B1 MgTe by HSE06@PBE => calculated band gap 1.10 eV; vs lab value: MgTe (phase not stated): band gap = 3.49 eV